DFT results

- tetragonal Al2Te5 in I4/m, no. 87: r²SCAN+rVV10 theoretical density 5.16 g/cc, formation energy with respect to competing phases -9 meV per atom, atomization energy per atom 3.24 eV/atom
- Cd31Be8RhTe40 in P1: r²SCAN+rVV10 theoretical density 5.78 g/cc, formation energy with respect to competing phases 37 meV per atom, atomization energy per atom 2.70 eV/atom, D(E_F) 0.00 per eV per atom
- monoclinic ordered Zr0.5Ti0.5S3 in Pm, no. 6: optB86b-vdW theoretical density 3.51 g/cc, formation energy with respect to competing phases 15 meV per atom
- CaZn11 in I41/amd: DFT (r2SCAN) theoretical density 6.78 g/cc, formation energy with respect to competing phases 3 meV per atom, atomization energy per atom 1.72 eV/atom, D(E_F) 0.17 per eV per atom
- orthorhombic chrome carbide in Cmcm, no. 63, spin polarization neglected: r²SCAN+rVV10 theoretical density 6.82 g/cc, atomization energy per atom 5.31 eV/atom, D(E_F) 0.629 per eV per atom [measured: Cr3C2 (D5_10 type, Pnma): density = 6.7 g/cm³ (X-ray); Cr3C2 (Pnma): cohesive energy = 5.59 eV per atom (from measured formation heat and elemental cohesive energies)]
- rhombohedral V15SbSi8O56 in R3, no. 146: DFT (r2SCAN) theoretical density 3.09 g/cc, formation energy with respect to competing phases 79 meV per atom, atomization energy per atom 5.88 eV/atom
- orthorhombic Y3TaO7 in C2221, no. 20: DFT (r2SCAN) theoretical density 6.35 g/cc, formation energy with respect to competing phases -12 meV per atom, atomization energy per atom 7.37 eV/atom
- monoclinic CuMg9O10 in C2/m, no. 12: r²SCAN+U+rVV10 theoretical density 3.97 g/cc, formation energy with respect to competing phases 20 meV per atom
- triclinic AuIr7N16 in P1, no. 1: DFT (r2SCAN) theoretical density 13.07 g/cc, formation energy with respect to competing phases 453 meV per atom, atomization energy per atom 4.97 eV/atom, D(E_F) 0.24 per eV per atom
- orthorhombic K3InSb2 in Ibam, no. 72: r²SCAN+rVV10 theoretical density 3.39 g/cc, formation energy with respect to competing phases -9 meV per atom, atomization energy per atom 2.40 eV/atom
- trigonal BaCu4S4 in P-3m1, no. 164: DFT (r2SCAN) theoretical density 5.26 g/cc, formation energy with respect to competing phases 174 meV per atom, atomization energy per atom 3.87 eV/atom, D(E_F) 0.20 per eV per atom
- ScTaC in P-3m1: DFT (r2SCAN) theoretical density 8.56 g/cc, formation energy with respect to competing phases 4 meV per atom, atomization energy per atom 7.14 eV/atom, D(E_F) 0.36 per eV per atom
- Zr4BN3 in R-3m: DFT (r2SCAN) theoretical density 6.82 g/cc, formation energy with respect to competing phases 87 meV per atom, atomization energy per atom 7.01 eV/atom, D(E_F) 0.26 per eV per atom
- rutile molybdenum dioxide in P42/mnm, no. 136: r²SCAN+U theoretical density 6.13 g/cc, formation energy with respect to competing phases -93 meV per atom, D(E_F) 0.10 per eV per atom [measured: MoO2 (distorted rutile, P21/c): density = 6.47 g/cm³]
- triclinic La36W5SbO72 in P-1, no. 2: DFT (r2SCAN) theoretical density 6.53 g/cc, formation energy with respect to competing phases 8 meV per atom, atomization energy per atom 6.87 eV/atom, D(E_F) 0.22 per eV per atom
- monoclinic ordered Ga0.75Al0.25N in Pm, no. 6: DFT (r2SCAN) theoretical density 5.44 g/cc, formation energy with respect to competing phases 4 meV per atom, atomization energy per atom 4.78 eV/atom
- spinel cobalt rhodite: DFT (r2SCAN) theoretical density 7.10 g/cc, formation energy with respect to competing phases 10 meV per atom, atomization energy per atom 4.84 eV/atom
- cubic Ru3Ge7 in Im-3m, no. 229: DFT (r2SCAN) theoretical density 8.25 g/cc, formation energy with respect to competing phases 88 meV per atom, atomization energy per atom 4.76 eV/atom, D(E_F) 0.42 per eV per atom
- trigonal ordered Mg0.2Zn0.8Te in P3m1, no. 156: DFT (r2SCAN) theoretical density 5.19 g/cc, formation energy with respect to competing phases 17 meV per atom, atomization energy per atom 2.54 eV/atom
- rhombohedral Ti3NbC4 in R-3m, no. 166: DFT (r2SCAN) theoretical density 5.66 g/cc, formation energy with respect to competing phases 13 meV per atom, atomization energy per atom 7.27 eV/atom, D(E_F) 0.24 per eV per atom
- KRuO4 in I41/a: DFT (r2SCAN) theoretical density 3.37 g/cc, formation energy with respect to competing phases -17 meV per atom, atomization energy per atom 4.31 eV/atom [measured: density = 3.32 g/cm³]
- trigonal V6C5: DFT (r2SCAN) theoretical density 5.69 g/cc, formation energy with respect to competing phases -25 meV per atom, atomization energy per atom 6.67 eV/atom, D(E_F) 0.51 per eV per atom
- monoclinic LiYI4 in P2/c, no. 13: DFT (r2SCAN) theoretical density 4.17 g/cc, formation energy with respect to competing phases 39 meV per atom, atomization energy per atom 3.31 eV/atom
- rhombohedral InGeSe3 in R-3, no. 148: r²SCAN+rVV10 theoretical density 5.52 g/cc, formation energy with respect to competing phases -44 meV per atom, atomization energy per atom 3.48 eV/atom